Computed values

Formula & Symmetry & Case & Theory & Remark & Result \\
\hline
amorphous HfO$_2$ surface with an OH density of 6.7 nm⁻² & - & reaction OH* + EtSH → SEt* + H2O (EtSH = ethanethiol), A = 1.19 nm² per cell & rev-vdW-DF2//r²SCAN+rVV10 & not checked against measurements; one patch of a glass that a learned potential made & ΔE$_r$ for forming the adsorbed products from the non-interacting reactants -0.65 eV; ΔE$_{rxn}$ (separated reactants → separated products) 0.15 eV; net reaction energy with reactants and products at infinite separation and the surface annealed 0.07 eV; desorption energy of the gaseous by-product 0.81 eV \\
diamond-cubic Ge & Fd$\bar{3}$m & substitutional ruthenium, expt. lattice, Q = 0 & r2SCAN meta-GGA & such values missed their lab check; one k-point can split like atoms by about 0.3 eV & initial-state Ge 2p core-level binding-energy shift relative to the perfect crystal, averaged over 4 atoms 2.4 Å from the defect center -0.36 eV; initial-state Ge 2p core-level binding-energy shift relative to the perfect crystal, averaged over 12 atoms 4.0 Å from the defect center -0.05 eV; initial-state Ge 2p core-level binding energy shift relative to the pristine crystal for an atom 4.7 Å from the defect center -0.06 eV \\